Calculations on InGaNAs (space group R3m) ([0001], [1-100] shear strain component = +3%) with MACE-MPA-0 (machine-learned potential) yield a strain energy of 1.192 meV atom⁻¹ and a shear stress τ of 0.656 GPa.

Calculations on RhCu2Al6 (space group C2/m) (uniaxial strain ∥ [100]: -1%) with GGA-PBE yield a strain energy of 0.670 meV atom⁻¹ and a σ (uniaxial, tension positive) of -1.300 GPa.

Calculations on NaLiTa2O6 (space group R3) (-4.5% [11-20] uniaxial strain, lateral dimensions fixed) with GGA-PBE (remark: doubtful) yield a strain energy of 17.49 meV atom⁻¹.

Calculations on BaTiO3 (space group Amm2) (under biaxial strain of -2.4% in the (001) plane) with GGA-PBE yield a strain energy of 16.41 meV atom⁻¹ and a mean in-plane stress σ_∥ (positive = tensile) of -8.191 GPa.

Calculations on Ti2CSn MAX phase (space group P63/mmc) (+0.75% shear strain between [11-20] and [1-100]) with r2SCAN meta-GGA yield a strain energy of 0.239 meV atom⁻¹ and a shear stress τ of 0.704 GPa.

Calculations on 2H-ZnS ((0001) plane strained biaxially by -2.4%, remaining dimensions unchanged) with GGA-PBE yield a strain energy of 14.06 meV atom⁻¹ and a mean in-plane stress σ_∥ (positive = tensile) of -4.480 GPa.

Calculations on Ge2Bi2SeTe4 (space group Cm) (under biaxial strain of +3% in the (001) plane) with GGA-PBEsol yield a strain energy of 12.84 meV atom⁻¹ and a mean in-plane stress σ_∥ (positive = tensile) of 2.200 GPa.

With GGA-PBEsol, we obtain for KLiSe (space group P4/nmm) (+1.6% uniaxial strain along [100], other dimensions held) a strain energy of 0.860 meV atom⁻¹ and a σ (uniaxial, tension positive) of 0.807 GPa.

With MACE-MPA-0+D3(BJ) (machine-learned potential), we obtain for MgSnN2 (space group P3m1) (-2% biaxial strain in the (0001) plane) a strain energy of 9.218 meV atom⁻¹ and a mean in-plane stress σ_∥ (positive = tensile) of -5.367 GPa.

Calculations on zinc-blende GaAs (space group F-43m) (+3% uniaxial strain along [110]) with GGA-PBE yield a strain energy of 6.318 meV atom⁻¹ and a σ (uniaxial, tension positive) of 2.785 GPa.

Calculations on ordered W0.5Mo0.5 (space group Cmmm) (under biaxial strain of -1.5% in the (010) plane) with GGA-PBE (remark: doubtful) yield a strain energy of 11.64 meV atom⁻¹.

Calculations on CoB (space group Pnma) (uniaxial strain ∥ [100]: +1%) with GGA-PBEsol yield a strain energy of 0.770 meV atom⁻¹ and a σ (uniaxial, tension positive) of 2.869 GPa.

With PET-OMat-S (machine-learned potential), we obtain for a nanosheet of MgPbO2 (+4% equibiaxial in-plane strain) a strain energy of 34.47 meV atom⁻¹ and an average in-plane stress (tensile positive) of 9.382 N/m.

With GFN1-xTB (tight binding), we obtain for gamma-CuBr (space group F-43m) (under biaxial strain of +2% in the (001) plane) a strain energy of 2.104 meV atom⁻¹ and a mean in-plane stress σ_∥ (positive = tensile) of 0.683 GPa.

Calculations on NaAuC2N2 (space group R-3) (under biaxial strain of -1% in the (0001) plane) with GGA-PBEsol yield a strain energy of 0.499 meV atom⁻¹ and a mean in-plane stress σ_∥ (positive = tensile) of -0.336 GPa.

With r2SCAN meta-GGA, we obtain for rock salt BaTe (+2.4% [001] uniaxial strain, lateral dimensions fixed) a strain energy of 5.211 meV atom⁻¹ and a σ (uniaxial, tension positive) of 1.491 GPa.